PBEsol gives LiIn3 [Pm-3m] (lattice parameters set to YIn3 values) a mean nearest-neighbor separation of 3.229 Å and a mean Li-site bond distance (CN = 12) of 3.229 Å.
PBE gives GaAl6As7 [R3m] an atomic volume of 23.6 A^3/atom.
r2SCAN+rVV10 predicts that InB7N8 [Cmm2] has a computed E_gap of 2.83 eV.
HSE03 predicts that TlGa2P3 [I-4m2] has a computed E_gap of 0.96 eV.